Computed values

GdNiO₂ (C2/m, no. 12) by r2SCAN+U => calculated density 6.41 g/cc, decomposition energy (negative if stable) 297 meV/atom
ScCr(BO₃)₂ (R3̄, no. 148), (21̄1̄6) slab by r²SCAN => surface formation energy 1.34 J/m2
Ag₂HgSiTe₃Se (Cm, no. 8) by G0W0 from r2SCAN (with r2SCAN's spin-orbit coupling added) => calculated minimum direct band gap (G0W0+SOC) 0.91 eV, calculated G0W0+SOC direct–fundamental gap difference 0.00 eV
CaNb2O6 (Pbcn) by strained cells' levels (r2SCAN, without spin-orbit coupling) => deformation potential Ξ of the conduction band 1.2 eV
Ag2Ga2TeS3 (C2) by strained cells' levels (r2SCAN, without spin-orbit coupling) => deformation potential Ξ of the conduction band 5.6 eV
Zn₂Si₂As₃P (C2, no. 5) by G0W0 from r2SCAN (with r2SCAN's spin-orbit coupling added) => calculated minimum direct band gap (G0W0+SOC) 1.89 eV, calculated G0W0+SOC direct–fundamental gap difference 0.00 eV
Mg3Hg2Se5 (Imm2) by r²SCAN => calculated density 5.25 g/cc, decomposition energy (negative if stable) 15 meV/atom, cohesive energy per atom 2.84 eV/atom
RbN3 (P4/mmm), (101) surface by r²SCAN => surface formation energy 0.18 J/m2
Ni₂GeO₄ (Fd3̄m, no. 227) by Boltzmann equation in r2SCAN (remark: without scattering by spins) => ratio of maximum to minimum directional lattice thermal conductivity at 300 K from the Boltzmann transport equation with the r2SCAN functional 1.00, minimum principal component of κ_ph(300 K) from the BTE at the r²SCAN level 35.89 W/mK, r²SCAN-calculated mean κ_ph at 300 K 35.89 W/mK
VO (Pmmn, no. 59), (111) slab by r2SCAN+U => surface formation energy 1.93 J/m2
SrTh₂Te₅ (P2₁/c, no. 14) by HSE06 => calculated direct band gap 1.44 eV
Ta₃SiN₂ (P6₃/mmc, no. 194) by r²SCAN => calculated density 13.41 g/cc, decomposition energy (negative if stable) 415 meV/atom, cohesive energy per atom 7.05 eV/atom, Fermi-level density of states 0.45 per eV per atom
BaSr3Ti4O12 (P4/mmm) by r2SCAN with the gap of HSE06, with independent particles => highest principal refractive index n_max (λ → ∞) 2.24, single-oscillator energy E_0 7.2 eV
chalcopyrite ZnGeSb₂ by PBEsol => calculated bandgap 0.00 eV
Ca₃SnSe₄ (P4/mmm, no. 123) by r2SCAN+rVV10 => calculated density 4.40 g/cc, decomposition energy (negative if stable) 22 meV/atom, cohesive energy per atom 4.47 eV/atom
SiAs₂ (Pnma, no. 62) by r2SCAN+D4 => shear modulus of elasticity 20 GPa, E 48 GPa